Within DFT (LDA), the MoSSe/MoSSe bilayer (AbA BcB, bottom layer S-Mo-Se, top layer Se-Mo-S, both read upward) (stacking listed bottom to top, anions in uppercase, under an out-of-plane electric field D/ε0, positive pointing up, fixed atomic positions, step = top minus bottom vacuum potential, excluding the drop of the applied field itself) (remark: not checked against measurements) is found to have a ΔV at D/ε_0 = 2 V/nm of 2110.2 mV. a WSe2 multilayer with 3 layers ordered AbA, CaC, AbA from bottom to top (stacking listed bottom to top, anions in uppercase, under an out-of-plane electric field D/ε0, positive pointing up, fixed atomic positions, step = top minus bottom vacuum potential, excluding the drop of the applied field itself) was studied in r2SCAN+rVV10 (remark: not checked against measurements), where its ΔV at D/ε_0 = 2 V/nm equals 3326.6 mV. Within r2SCAN+rVV10, a 3-layer stack of MoS2 in AbA CaC AbA stacking (sites lettered from the bottom, anions in capitals, in an applied vertical field D/ε0, positive upward, atoms held fixed, steps are vacuum above minus below, without the applied field's own drop) (remark: not checked against measurements) is found to have a ΔV at D/ε_0 = 2 V/nm of 3079.4 mV. Within r2SCAN+rVV10, a 4-layer stack of WS2 in AbA BcB AbA BcB stacking (sites lettered from the bottom, anions in capitals, in an applied vertical field D/ε0, positive upward, atoms held fixed, steps are vacuum above minus below, without the applied field's own drop) (remark: not checked against measurements) is found to have a ΔV at D/ε_0 = 2 V/nm of 4029.8 mV. Within r2SCAN+rVV10, a 3-layer stack of H-MoTe2 in AbA BcB CaC stacking (sites lettered from the bottom, anions in capitals, in an applied vertical field D/ε0, positive upward, atoms held fixed, steps are vacuum above minus below, without the applied field's own drop) (remark: not checked against measurements) is found to have a ΔV at D/ε_0 = 2 V/nm of 3669.4 mV. an antiparallel MoS2/WS2 van der Waals bilayer with stacking sequence AbA/BaB (bottom layer first) (sites lettered from the bottom, anions in capitals, strained to a common lattice, in an applied vertical field D/ε0, positive upward, atoms held fixed, steps are vacuum above minus below, without the applied field's own drop) was studied in r2SCAN+rVV10 (remark: not checked against measurements), where its ΔV at D/ε_0 = 2 V/nm equals 2071.1 mV. Within DFT (LDA), antiparallel bilayer SnSe2 with AbC AcB stacking (stacking listed bottom to top, anions in uppercase, under an out-of-plane electric field D/ε0, positive pointing up, fixed atomic positions, step = top minus bottom vacuum potential, excluding the drop of the applied field itself) (remark: not checked against measurements) is found to have a ΔV at D/ε_0 = 2 V/nm of 2201.7 mV. an α-In2Se3-type monolayer of In2Se3 in its polar form (the polar form is taken with its fourfold metal below and sixfold above, in an applied vertical field D/ε0, positive upward, atoms held fixed, steps are vacuum above minus below, without the applied field's own drop) was studied in DFT (PBEsol) (remark: not checked against measurements), where its ΔV at D/ε_0 = 2 V/nm equals 468.2 mV. Within DFT (PBEsol), a CuInP2S6-type monolayer of CuInP2Se6 in its polar form (the polar form is taken with its dipole pointing up, in an applied vertical field D/ε0, positive upward, atoms held fixed, steps are vacuum above minus below, without the applied field's own drop) (remark: not checked against measurements) is found to have a ΔV at D/ε_0 = 2 V/nm of 1428.6 mV. Within rev-vdW-DF2, antiparallel bilayer SnS2 with AbC AcB stacking (stacking listed bottom to top, anions in uppercase, under an out-of-plane electric field D/ε0, positive pointing up, fixed atomic positions, step = top minus bottom vacuum potential, excluding the drop of the applied field itself) (remark: not checked against measurements) is found to have a ΔV at D/ε_0 = 2 V/nm of 1987.5 mV. Within rev-vdW-DF2, a 3-layer stack of MoSe2 in AbA BcB CaC stacking (sites lettered from the bottom, anions in capitals, in an applied vertical field D/ε0, positive upward, atoms held fixed, steps are vacuum above minus below, without the applied field's own drop) (remark: not checked against measurements) is found to have a ΔV at D/ε_0 = 2 V/nm of 3296.7 mV. Within rev-vdW-DF2, a 4-layer stack of BN in Ab Bc Ca Ab stacking (stacking listed bottom to top, anions in uppercase, under an out-of-plane electric field D/ε0, positive pointing up, fixed atomic positions, step = top minus bottom vacuum potential, excluding the drop of the applied field itself) (remark: not checked against measurements) is found to have a ΔV at D/ε_0 = 2 V/nm of 2090.2 mV. a parallel bilayer of GaS in AbbA BccB stacking (sites lettered from the bottom, anions in capitals, in an applied vertical field D/ε0, positive upward, atoms held fixed, steps are vacuum above minus below, without the applied field's own drop) was studied in r2SCAN+rVV10 (remark: not checked against measurements), where its ΔV at D/ε_0 = 2 V/nm equals 2471.9 mV. double-layer MoSi2N4 with no interlayer rotation and AbBcBbA BcCaCcB stacking order (stacking listed bottom to top, anions in uppercase, under an out-of-plane electric field D/ε0, positive pointing up, fixed atomic positions, step = top minus bottom vacuum potential, excluding the drop of the applied field itself) was studied in DFT (LDA) (remark: not checked against measurements), where its ΔV at D/ε_0 = 2 V/nm equals 3236.3 mV. an α-In2Se3-like In2S3 homobilayer in AbBcA BaCcB registry (bottom layer tetrahedral side down, top layer tetrahedral side up) (stacking listed bottom to top, anions in uppercase, under an out-of-plane electric field D/ε0, positive pointing up, fixed atomic positions, step = top minus bottom vacuum potential, excluding the drop of the applied field itself) was studied in DFT (LDA) (remark: not checked against measurements), where its ΔV at D/ε_0 = 2 V/nm equals 3172.9 mV.